Simulation summary

rev-vdW-DF2 run on MoO2Cl2 on clean NiSi(010) (Pnma setting, b the shortest axis), coverage 0.89 per nm², intact (remark: may include a relaxation of the slab itself; the thin slab distorts; the surface is metastable, as it has a lower form) finished: d_min(Mo_ads-Ni_surf) = 2.62 Å